Calculated properties

DD-PBE0 on HSE06 geometries predicts that N on O's site next to a vacancy of Y in cubic Y2O3 (space group Ia-3) (charge 0, spin 1, on the Y site with 6 O at a mean 2.28 Å, about C1 symmetry) (remark: such values missed their lab check; not corrected for spin contamination) has an axial ZFS DSS from the spin-spin interaction alone of 38030 MHz and an absolute value of the rhombic ZFS parameter E (spin-spin part) of 212 MHz.
HSE gives substitutional beryllium neighboring substitutional nitrogen in diamond (carbon) (defect charge +1, total spin 1, approximate point group C3v) (remark: such values missed their lab check; not corrected for spin contamination) an axial ZFS DSS from the spin-spin interaction alone of 2179 MHz and an absolute value of the rhombic ZFS parameter E (spin-spin part) of 0.00 MHz.
HSE gives Mg on Si's site next to vanadium (V, which isn't a vacancy) on Si's site in 4H-SiC (space group P63mc) (4H polytype, charge +1, spin 1, on the hexagonal site of Si and the quasi-cubic site of Si, about Cs symmetry) (remark: such values missed their lab check; not corrected for spin contamination) an axial ZFS DSS from the spin-spin interaction alone of 1483 MHz and an absolute value of the rhombic ZFS parameter E (spin-spin part) of 233 MHz.
DD-PBE0 on HSE06 geometries gives Y on Al's site next to interstitial N in wurtzite AlN (space group P63mc) (charge +1, spin 1, about C1 symmetry) (remark: such values missed their lab check; not corrected for spin contamination) an axial ZFS DSS from the spin-spin interaction alone of 22425 MHz and an absolute value of the rhombic ZFS parameter E (spin-spin part) of 220 MHz.